With DFT-r2SCAN, we obtain for PdV2O6 (space group C2/m) a mean Bader basin volume (Pd) of 13.5 Å³, a mean Bader basin volume (V) of 6.7 Å³ and a mean Bader basin volume (O) of 12.2 Å³. With DFT-r2SCAN, we obtain for silica (space group #64) a mean Bader basin volume (Si) of 2.7 Å³ and a mean Bader basin volume (O) of 18.6 Å³. With r²SCAN+rVV10, we obtain for La6As2TeS3 (space group #12) a mean Bader basin volume (La) of 23.2 Å³, a mean Bader basin volume (As) of 34.7 Å³, a mean Bader basin volume (Te) of 39.2 Å³ and a mean Bader basin volume (S) of 29.4 Å³. With r²SCAN+rVV10, we obtain for olivine-type Mn2GeTe4 a mean Bader basin volume (Mn) of 14.0 Å³, a mean Bader basin volume (Ge) of 20.4 Å³ and a mean Bader basin volume (Te) of 38.0 Å³.